{"formula": "La6GeP2Te3", "sg": "P-1", "case": "neutral Te-on-P antisite, 36-atom cell", "xc": "DFT-r2SCAN", "remark": "doubtful: the average over energy may be far from the value at the Fermi level itself, and can even change the other way", "average DOS within approximately ±0.4 eV of the Fermi level [states/eV per atom]": 0.383}
{"formula": "Mn₄NiAuN₂", "sg": "P-6m2", "xc": "PBEsol+DMFT", "maximum PM-phase persistent d-shell moment [Bohr magnetons]": 3.386, "max. d-shell μ_inst [Bohr magnetons]": 3.613}
{"formula": "InSnCrF6", "sg": "P3", "case": "sheet, 1 layer", "xc": "vdW-DF", "energy of cleavage [J/m2]": 0.57}
{"formula": "NbPt₃Ni₈", "sg": "P3m1", "case": "neutral Ni vacancy (site 1 of 4), 36-atom cell", "xc": "DFT-r2SCAN", "average DOS within approximately ±0.4 eV of the Fermi level [states/eV per atom]": 1.018, "spin polarization around the Fermi energy [%]": -46.91, "total spin magnetic moment of the cell [Bohr magnetons]": 13.2, "largest atomic spin magnetic moment [Bohr magnetons]": 0.806}